DFT results

formula	space group	case	method	remark	work function [eV]
V4W	R-3m	(0001) surface, 13.0 Å film	optB86b-vdW	-	4.07
Y2GaTe	#63	(001) facet, 10.3 Å thick film	HSE06	-	3.00
Sc3Rh2Al	#123	(110) facet, 4.6 Å thick film	HSE06	-	3.66
Hf2Ge	#140	(101) facet, 6.1 Å thick film	MS-B86bl	-	3.28
MoZn3	#221	(111) facet, 6.6 Å thick film	rev-vdW-DF2	-	4.60
1T-Ta2CS2	-	two-dimensional (2D) nanosheet, 3 ML	r2SCAN+rVV10	-	5.54
Rh2NiAl4	R-3m	(0001) surface, 6.7 Å film	r²SCAN	-	4.25
Na2UO3	#12	(010) facet, 5.1 Å thick film	PBEsol	doubtful	2.27
Ag6Al	#148	(11-20) facet, 7.6 Å thick film	r2SCAN+SOC	-	4.11
Sr3Al2Ge2	#71	(010) facet, 9.6 Å thick film	r²SCAN	-	3.28
HfTi2Se	#63	(110) facet, 9.9 Å thick film	HISS	-	3.19
La6SbBi5	C2/m	(010) surface, 13.9 Å film	r2SCAN+D4	-	3.50
Ta2MoS5Se	-	two-dimensional (2D) nanosheet	GAM	doubtful	5.72
LaCoNiAs2	-	(100)-cut slab, thickness: approx. 8 Å	BLYP+U+SOC	-	3.62
Ti4Fe	#87	(100) facet, 14.1 Å thick film	LDA	-	3.69
CrIr5	P4/mmm	(110) surface, 7.6 Å film	EV93	doubtful	4.65
NiCuS4	#15	two-dimensional (2D) nanosheet, 2 ML	rVV10	-	5.26
VPt4Pd2	#12	(110) facet, 10.5 Å thick film	HSE06	-	5.09
MgY6Ru5	Immm	(001) surface, 21.6 Å film	HSE06	-	3.39
CaNiAl	#57	(010) facet, 15.0 Å thick film	r²SCAN	-	2.97
Ta2W3	-	(001)-cut slab, ~8 Å slab cut parallel to {100} of the cubic parent structure, with Mo occupying the outermost W sites	HSE06	-	3.69
V2Sn	#139	(100) facet, 8.1 Å thick film	HSE06	-	3.81
MnRuNiAl	#216	(110) facet, 4.1 Å thick film	HSE06	-	4.21
In2S3	-	point defect Br_S (site 3 of 3) in a sheet, 1 in every 12 substituted	r2SCAN+D4	doubtful	4.23
Fe5PtPd3Ni	#99	(110) facet, 5.6 Å thick film	HSE03	-	4.47
Hf2N	#58	(001) facet, 6.4 Å thick film	HISS+SOC	-	3.33
MgYAl	#194	(10-10) facet, 4.4 Å thick film	SOGGA	-	3.07
Ti2MoAu	P4/mmm	(110) surface, 11.3 Å film	r²SCAN	-	4.32
ordered In0.75Ga0.25Te	#166	(11-20) facet, 6.4 Å thick film	r²SCAN	-	4.33
L12 Fe3Ni	#221	(111) facet, 6.0 Å thick film	PBEsol	-	5.05
Sr2Bi3	#52	(001) facet, 6.6 Å thick film	PBEsol	-	3.53
TaCo4Al5	#123	(110) facet, 8.0 Å thick film	r²SCAN	-	4.70